First-principles data

Within r2SCAN+rVV10, I4/mcm AgAuF4(110) on P31c Si3N4(10-10) is found to have an interface separation energy of 2.68 J/m², a smallest cross-interface atomic separation of 1.57 Å and an interface dipole (ID) of 0.37 eV.